DFT results

PBE0@PBE predicts that ordered In₀.₂₅Ga₀.₂₅Al₀.₅N (space group I4̄) has a calculated electronic band gap of 3.93 eV. vdW-DF2 gives a two-dimensional crystal of ordered GaSe₀.₅S₀.₅ (space group P3̄m1) (N = 3 layers) a calculated E_g (direct) of 1.553 eV.